Calculated properties

Task: estimate the PBEsol result for monoclinic InLuGe2O7 (C2/m, monoclinic) (in the InScGe2O7 lattice) (remark: doubtful: a control may not isolate what it is meant to, or may not be quite as described).
Answer: calculated smallest direct gap 2.996 eV

Task: estimate the r²SCAN result for C10H12As2O8S2 (P-1).
Answer: calculated smallest direct gap 1.483 eV

In the lab, BaTiO3 (Pm-3m) shows a band gap of 3.41 eV (thermal gap from high-temperature equilibrium conductivity (above 600 C), conductivity minimum vs PO2).
Task: estimate the DD-RSH-CAM result for cubic perovskite barium titanate.
Answer: calculated smallest direct gap 4.245 eV

Q: What does HSE06+D3(BJ) give for monoclinic C18H14N2S4 (P2_1/c, monoclinic) ((100) in-plane biaxial strain of -0.5%)?
A: The calculated smallest direct gap is 3.155 eV, the energy relative to the unstrained cell is 0.019 meV/atom and the mean in-plane stress, positive in tension is -0.113 GPa.

Q: What does HLE17 give for tetragonal Cs2CuBrCl6 (I4/mmm, tetragonal) (+4.5% [001]/[100] shear strain)?
A: The calculated smallest direct gap is 0.706 eV.

Q: What does DD-RSH-CAM give for MgPbS2 (Pmc21)?
A: The calculated smallest direct gap is 3.509 eV.

Task: estimate the RS-DDH result for monoclinic CH7N3O3 (P2_1/c, monoclinic).
Answer: calculated smallest direct gap 7.811 eV

Experimentally, unstrained HfO2 (phase not stated) has a smallest direct gap of 5.9 eV.
Task: estimate the optB88-vdW result for o-hafnium oxide (Pca2_1, orthorhombic) (+1.12% [010]/[001] shear strain).
Answer: calculated smallest direct gap 4.618 eV

Q: What does AM05 give for Cs2NaIrCl6 (Fm-3m)?
A: The calculated smallest direct gap is 1.434 eV.

Q: What does rVV10 give for monoclinic C3H5AuFN (P2_1/m, monoclinic)?
A: The calculated smallest direct gap is 3.603 eV.

Task: estimate the sX-LDA result for rhombohedral Cd2InSbO6 (R3, rhombohedral).
Answer: calculated smallest direct gap 2.256 eV

Q: What does HSE06+D3(BJ) give for C10H16N4O4 (P21/c) (at 3 GPa)?
A: The calculated smallest direct gap is 4.804 eV.

Task: estimate the DD-PBE0 result for monoclinic YInC3N6 (Cm, monoclinic).
Answer: calculated smallest direct gap 3.479 eV and median energy of the optical transitions 8.306 eV

Task: estimate the DD-PBE0 result for cubic SiC2N4 (Pn-3m, cubic) ((111) in-plane biaxial strain of +1.2%) (remark: doubtful: the step to a band edge, which was taken from another method's bands, may not hold here).
Answer: calculated smallest direct gap 7.279 eV

Task: estimate the PBEsol result for rhombohedral Al6BAs7 (R3m, rhombohedral).
Answer: calculated smallest direct gap 0.323 eV

Task: estimate the CAM-B3LYP+SOC result for tetragonal SrCdCr2O8 (I-4m2, tetragonal).
Answer: calculated smallest direct gap 7.032 eV